Formula & Functional & Remark & Energy of adsorption from the free atom (negative for stable adsorption) [eV] \\
\hline
isolated Si adatom on Hf(0001) & RPBE & not checked against measurements; the slab's magnetism may be an artefact & -4.640 \\
isolated Ag adatom on Al(110) & RPBE & the same calculation in r2SCAN+rVV10 missed its lab check on metal adatoms & -2.255 \\
a single Ni adatom on Si(111), with one F on each top Si atom & r²SCAN+rVV10 & this method missed its lab check on metal adatoms; it lies within the top layers, so is no ordinary adatom; an idealized termination & -4.084 \\
isolated Cl adatom on Cu(110) & RPBE & not checked against measurements & -3.200 \\